Calculated properties

Experimentally, ZnS (F-43m) has a band gap of 3.6 eV (β, 0 K).
Task: estimate the DFT (PBE) result for zinc-blende ZnS [F-43m].
Answer: theoretical band-gap energy 2.01 eV

Q: What does DFT-LDA give for As2 Cd1 Ga2 [Cmmm] (P = 6 GPa)?
A: The theoretical band-gap energy is 0.00 eV.